Simulation summary

* Pr2O2Se (P-3m1): G₀W₀@r2SCAN (remark: 4f levels left out) calculated lowest direct QP bandgap (G0W0, before subtracting the exciton binding energy) 4.21 eV